Calculated properties

## HoPaO4 (I4_1/amd)
r²SCAN results
volume: 12.7 Å³/atom

## GaAl3N4 (Cm), (010) surface
r²SCAN results
surface energy: 2.37 J/m2